Calculated properties

[r2SCAN with semicore states] low-density amorphous InGaZnO4 (5.53 g/cm³), Zn atom (bonded to 4 O at 1.96 to 2.26 Å), defect-free, melt-quenched sample 4 (remark: such values missed their lab check; a learned potential made the glass): ⁶⁷Zn quadrupole coupling C_Q (eQV_zz/h) = 31.9 MHz